At the HSE06 on r2SCAN geometries level, an O atom (bonded to 2 Ga and 1 Zn at 1.84 to 2.08 Å) in a-InGaZnO4 (cooling rate 270 K/ps) (defect-free, quenched sample 6) (remark: such values missed their lab check; a learned potential made the glass; the sign means little, as η is near 1) shows an oxygen-17 quadrupolar coupling C_Q of -4.14 MHz.